Computed values

Pt2Cu5Ge (Pbam), (100) surface, 7.9 Å film
functional: r2SCAN
work function: 4.59 eV

post-perovskite NaCoF$_3$, (110) surface plane, 8.5 Å slab
functional: r2SCAN+rVV10
largest atomic spin magnetic moment: 2.692 μB

Ir$_7$Rh$_2$ (P-31m, #162)
functional: PBEsol
D(E) averaged from about 0.2 eV below to about 0.2 eV above E$_F$: 1.012 states/eV per atom

UCoAs$_2$ (P4/nmm, #129), (100) surface plane, 7.8 Å slab
functional: r2SCAN
net spin moment: 0.49 Bohr magnetons per atom

Ge$_3$Si$_{11}$ (Cm, #8)
functional: r2SCAN
unit cell dimension a: 16.89 angstrom
b-axis length: 3.880 angstrom
c lattice constant: 9.493 angstrom
angle between the a and c axes of the conventional cell: 112.0 degrees

α-SnO (P4/nmm, #129), $\mathrm{Tl_{Sn}}$, 1/16 substitution
functional: rVV10
D(E) averaged from about 0.4 eV below to about 0.4 eV above E$_F$: 0.100 states/eV per atom

ZnCdHg$_8$S$_4$Se$_6$ (C222, #21)
functional: HSE06
remark: doubtful: it includes the strain energy of another functional's geometry
alloy formation enthalpy from the I-4m2 parent compounds CdHg$_4$S$_2$Se$_3$ and ZnHg$_4$S$_2$Se$_3$: -2.483 meV/atom

HfZr$_3$CN$_3$ (P4mm, #99), (110) surface plane, 4.6 Å slab
functional: r2SCAN
surface energy γ: 1.68 J/m^2

TiTaMo2 (Cmcm), (001) surface, 9.0 Å film
functional: HSE12
work function: 4.78 eV

Ba4SrZn5 (P4/mmm), (110) surface, 5.6 Å film
functional: PBEsol
surface energy γ: 0.51 J/m^2

MnTa2F12 (P-1)
functional: r2SCAN+rVV10
E$_f$: -3.41 eV/atom

SrS$_3$ (Aea2, #41), (010) surface plane, 16.1 Å slab
functional: HISS
calculated band gap E$_g$: 2.74 eV